Formula & System & Functional & Remark & Result \\
\hline
polar Pca2₁ phase of HfO$_{2}$ with 6.25 cat.% Mn and compensating vacancies on 3.12% of O sites & cell and ions relaxed to zero stress, single Hf$_{30}$Mn$_{2}$O$_{62}$ SQS cell, single-domain state, 1 along the long axis, 3 along P measured from the fluorite phase & r²SCAN+rVV10 & not checked against measurements & C11 373 GPa; C22 380 GPa; C33 388 GPa; C23 129 GPa; C13 116 GPa; C12 144 GPa \\
polar Pca2₁ phase of Hf$_{0.5}$Zr$_{0.5}$O$_{2}$ with 3.12 cat.% Sr and compensating vacancies on 1.56% of O sites & cell and ions relaxed to zero stress, single Zr$_{16}$Hf$_{15}$SrO$_{63}$ SQS cell, single-domain state, 1 along the long axis, 3 along P measured from the fluorite phase & LDA & not checked against measurements & C11 395 GPa; C22 380 GPa; C33 372 GPa; C23 129 GPa; C13 130 GPa; C12 161 GPa \\
Y,Ga-codoped polar orthorhombic (Pca2_1) ZrO$_{2}$ with Y on 3.12% and Ga on 3.12% of the cation sites and compensating vacancies on 1.56% of the O sites & cell and ions relaxed to zero stress, single Zr$_{30}$YGaO$_{63}$ SQS cell, single-domain state, 1 along the long axis, 3 along P measured from the fluorite phase & LDA & not checked against measurements & C11 360 GPa; C22 394 GPa; C33 385 GPa; C23 138 GPa; C13 126 GPa; C12 162 GPa \\
wurtzite AlN with Zn on 16.7% of the cation sites and Ti on 16.7% of the cation sites & (0001) film at +2% biaxial strain, one quasi-random Al32Zn8Ti8N48 cell, single domain & PBEsol & not checked against measurements & C11 297 GPa; C12 121 GPa; C13 116 GPa; C33 216 GPa; C44 96 GPa \\
wurtzite ZnO with Li on 4.17% of the cation sites and Ga on 4.17% of the cation sites & stress-free, one quasi-random Zn44Li2Ga2O48 cell, single domain & LDA & not checked against measurements & C11 213 GPa; C12 131 GPa; C13 115 GPa; C33 227 GPa; C44 38 GPa \\
wurtzite GaN with Zn on 8.33% of the cation sites and Hf on 8.33% of the cation sites & stress-free, one quasi-random Ga40Zn4Hf4N48 cell, single domain & PBEsol & not checked against measurements & C11 312 GPa; C12 131 GPa; C13 104 GPa; C33 318 GPa; C44 80 GPa \\
wurtzite AlN co-doped with Li (12.5% of cation sites) and Hf (25% of cation sites) & cell and ions relaxed to zero stress, one Al$_{30}$Hf$_{12}$Li$_{6}$N$_{48}$ SQS cell, single ferroelectric domain & HSE06 & not checked against measurements & C11 281 GPa; C12 131 GPa; C13 121 GPa; C33 157 GPa; C44 106 GPa \\
polar orthorhombic (Pca21) ZrO2 with Mn on 9.38% of the cation sites and compensating vacancies on 4.69% of the O sites & stress-free, one quasi-random Zr29Mn3O61 cell, single domain, axis 1 the long one and 3 along the polarization as counted from fluorite & r2SCAN & not checked against measurements; a more distorted form of the stress-free polar phase is lower & C11 296 GPa; C22 356 GPa; C33 348 GPa; C23 121 GPa; C13 92 GPa; C12 120 GPa \\